First-principles data

α-alumina (R-3c), C dopant on an Al site paired with an O vacancy, N↑ − N↓ equivalent to 2 μB at q = -1 and 1 μB at q = -2 / DD-r2SCAN (remark: the same atoms are lower as another defect; it has rearranged away from the named sites; such values missed their lab check) / Eem^vert (e⁻ capture, initial q = -1) 2.44 eV / vertical photoionisation energy for electron release from charge state -2 6.26 eV / vertical transition energy for radiative hole capture, initial charge state -2 3.89 eV / vertical valence-band-to-defect transition energy, initial charge -1 7.71 eV